Calculated properties

When 1T-TiSSe (P3m1, no. 156) is calculated with DFT-r2SCAN, the N(E) within ~0.2 eV of EF is 0.172 states/eV per atom and the Fermi velocity averaged over the Fermi surface is 2.854 10⁵ m/s. We ran PBEsol+DMFT on ordered Mn₂Ga₀.₅Al₂.₅ (C2/m, no. 12) and found that its largest long-lived d-shell local moment in the paramagnetic state is 2.648 μB and its max. instantaneous d moment is 3.019 μB. When the (10-10) surface plane of barium palladium oxide (BaPdO₃) (P6₃mc, no. 186) (slab thickness = 19.6 Å) is calculated with HISS, the calculated direct band gap is 4.361 eV. We ran DFT-r2SCAN on Cu₂HgSiS₂TeSe (P1, no. 1) and found that its alloy formation enthalpy from the C2 parent compounds Cu₂HgSiS₂Se₂ and Cu₂HgSiS₂Te₂ is 5.139 meV per atom. We ran DFT (LDA) on ordered In₀.₂₅Al₀.₁₂₅Ga₀.₆₂₅Sb₀.₂₅As₀.₇₅ (Fmm2, no. 42) (remark: doubtful: it includes the strain energy of another functional's geometry) and found that its alloy formation enthalpy from the Pmm2 parent compounds InAl₃SbAs₃ and InGa₃SbAs₃ is 6.227 meV per atom. When a neutral Mg-on-Ag antisite defect (8-fold site) in Mg-Sc-Ag compound Mg₂Sc₃Ag₃ (P-1, no. 2) (supercell of 32 atoms) is calculated with DFT-r2SCAN, the average outward displacement of the defect's nearest neighbors is 0.095 Å and the maximum host-atom displacement is 0.162 Å. When barium zinc aluminum silicide (BaZnAlSi₂) (I-4m2, no. 119) is calculated with DFT-PBEsol, the K0 is 67 GPa. We ran DFT-HSE06 on Na at the K position (site 4 of 4) in potassium orthostannate (P-1, no. 2) (1-in-16 replacement) and found that its calculated largest gap near EF is 3.961 eV and its calculated energy gap between occupied and unoccupied states is 3.961 eV. We ran DFT-HSE06 on the (100) surface plane of MgCu₂SiS₄ (I-42m, no. 121) (slab thickness = 8.1 Å) and found that its electron affinity (EA) is 4.44 eV. We ran DFT-r2SCAN on the Fe-Rh-Ni compound FeRh₄Ni (Pm, no. 6) and found that its volume per atom is 13.2 Å^3/atom. When a neutral Sn vacancy (3-fold site) in PbSn2ZnS4 (Cm) (32-atom cell, from the pure elements) is calculated with DFT-HSE06, the energy of formation is 1.56 eV. We ran WC on the Mg-Pt-Zn-In compound Mg₂Pt₂ZnIn (P-4m2, no. 115) (remark: doubtful) and found that its N(E) within ~0.4 eV of EF is 0.403 states/eV per atom. When Cs2TaBr6 (P-3m1) is calculated with PET-OMat-S (machine-learned potential), the Voigt–Reuss–Hill shear modulus is 2.46 GPa, the Young's modulus (Voigt–Reuss–Hill average) is 6.55 GPa, the elastic stiffness constant C11 is 18.39 GPa, the elastic stiffness constant C12 is 7.12 GPa, the elastic stiffness constant C13 is 1.68 GPa and the elastic stiffness constant C33 is 7.99 GPa. We ran DFT-PBEsol on Sb at the Sn position in Ir-Sn compound IrSn₂ (Fm-3m, no. 225) (1-in-16 replacement) and found that its N(E) within ~0.4 eV of EF is 0.428 states/eV per atom. We ran DFT (LDA) on the (010) surface plane of V-Cr compound VCr₃ (Cmcm, no. 63) (slab thickness = 8.0 Å) (remark: doubtful: it includes the strain energy of another functional's geometry) and found that its E_surf is 3.65 J m-2. When the (111) surface plane of Ba-Sr-Au compound Ba₂Sr₆Au (Fm-3m, no. 225) (slab thickness = 21.1 Å) is calculated with DFT-PBEsol, the work function is 2.57 eV. When the neutral W vacancy in Nb-W-Ru-Co compound NbWRuCo₅ (Pmm2, no. 25) (supercell size: 32 atoms, reference: pure elements) is calculated with PET-OMat-S (machine-learned potential), the energy of formation is 3.21 eV. We ran DFT-PBEsol on the (10-10) surface plane of barium strontium sulfide (Ba₂SrS₃) (P-3m1, no. 164) (slab thickness = 3.8 Å) and found that its calculated energy band gap is 1.45 eV. When Zn at the Cd position (site 1 of 2) in ordered Mg₀.₅Cd₀.₅Te (Cm, no. 8) (1-in-12 replacement) is calculated with DFT-PBEsol, the substitutional energy is 0.04 eV. When the (110) surface plane of hafnium vanadium oxide (HfV₂O₆) (C2/m, no. 12) (slab thickness = 9.7 Å) is calculated with AM05 (remark: doubtful: it includes the strain energy of another functional's geometry), the E_surf is 0.88 J m-2. When the (010) surface of PbCdOCl2 (P21/c) (18.1 Å film) is calculated with DFT-HSE06, the calculated energy band gap is 4.51 eV. When Bi at the Cu position in calcium copper oxide (CaCu₂O₃) (Pmmn, no. 59) (1-in-16 replacement) is calculated with DFT (LDA) (remark: doubtful: it includes the strain energy of another functional's geometry), the substitutional energy is 0.17 eV. We ran PET-MAD-S 1.6 (machine-learned potential) on W at the Ba position in EuGe2-type barium disilicide (1-in-9 replacement) and found that its substitutional energy is 4.06 eV. We ran DFT-HSE06 on uranium monosilicide (Pnma, no. 62) and found that its magnetic moment per atom is 1.05 μ_B/atom. We ran DFT (LDA) on rock-salt TaC (Fm-3m) and found that its N(E) within ~0.4 eV of EF is 0.313 states/eV per atom. When the (110) surface plane of tetragonal germanium phosphide (slab thickness = 12.5 Å) is calculated with BEEF-vdW (remark: doubtful: it includes the strain energy of another functional's geometry), the E_surf is 0.55 J m-2. When the neutral Rh vacancy (site 5 of 5) in W-Rh compound WRh₅ (Amm2, no. 38) (supercell of 36 atoms) is calculated with r2SCAN+SOC, the N(E) within ~0.4 eV of EF is 1.034 states/eV per atom. When a neutral H interstitial in LaScGa2 (Fm-3m) (32-atom cell) is calculated with HSE12, the N(E) within ~0.4 eV of EF is 0.323 states/eV per atom. When the Ti-Ag-In compound Ti₁₂AgIn₃ (P4/mmm, no. 123) is calculated with SOGGA11, the N(E) within ~0.4 eV of EF is 1.387 states/eV per atom. We ran BEEF-vdW on In at the Cd position (next to 2 Se and 2 Te) in MgCd₂SeTe₂ (Imm2, no. 44) (1-in-10 replacement) (remark: doubtful: it includes the strain energy of another functional's geometry) and found that its substitutional energy is 0.82 eV. When the Ni-Cu-Al compound Ni₄CuAl₅ (P4/mmm, no. 123) is calculated with DFT-r2SCAN, the N(E) within ~0.4 eV of EF is 0.347 states/eV per atom. We ran rev-vdW-DF2 on ZrGeSSe3 (Cmc21) and found that its directionally averaged hole effective mass (harmonic mean) is 0.555 m₀.